Formula & Symmetry & System & Functional & Remark & Result \\
\hline
BaCuO$_2$ & P4$_2$/mmc & - & r2SCAN+U, quasi-harmonic to first order & - & linear thermal expansion coefficient α$_c$ at 300 K calculated with r²SCAN+U 11.1 ppm/°C \\
ordered Mg$_{0.75}$Cd$_{0.25}$S & Cmmm & phosphorus on the sulfur site & the study of a defect (r2SCAN+rVV10, along one configuration coordinate) & - & width of the acceptor-related luminescence band at room temperature 0.41 eV; defect electron-phonon coupling strength (Huang-Rhys S) 15.7 \\
K$_2$Co$_3$Ga$_{13}$ & Pmma & - & DFT-PBEsol & - & G 36 GPa; Young's modulus of elasticity 88 GPa \\
AgHg3 & Cmcm & - & revTPSS & - & volumetric mass density 14.02 g cm⁻³; N(E$_F$) 0.32 per eV per atom \\
Sc$_2$Ta$_3$Ge$_4$(121) slab & Pnma & - & DFT-r2SCAN & - & surface energy per unit area 1.88 J/m2 \\
RbAu(OH)4 & C2/m & - & r2SCAN+rVV10 & - & enthalpy of formation -1.05 eV atom⁻¹ \\
BiZn$_6$Al$_6$Ir$_5$O$_{24}$(0001) slab & P$\bar{3}$m1 & - & DFT-r2SCAN & - & surface energy per unit area 0.73 J/m2 \\
MnAlSi & I4mm & neutral vacancy on the silicon sublattice & DFT-r2SCAN & - & energy to create a vacancy of the most electronegative constituent 2.70 eV; change in total supercell magnetisation on introducing a vacancy 4 μ_B \\
Cu3SbS3 & P212121 & element: Cu, temperature: 600, vacancies: 0 & PET-MAD corrected by r2SCAN, by classical dynamics & from a line fitted to a curved Arrhenius plot & Cu diffusion activation energy E$_a$ (pristine crystal, MD with a DFT-corrected MLIP) 0.31 eV \\
BaSc$_2$Se$_4$ & Pnma & - & DFT-HSE06 & - & calculated minimum vertical gap between the valence and conduction bands 1.79 eV; calculated band gap with SOC 1.68 eV \\
Cr$_2$O$_2$(TeO$_3$) & P$\bar{1}$ & - & DFT-r2SCAN & - & bulk modulus B$_0$ 71 GPa \\
Ni$_3$GaSb(0001) slab & P$\bar{6}$m2 & slab: large & DFT-r2SCAN & - & ΔE_H* (r2SCAN) -0.29 eV \\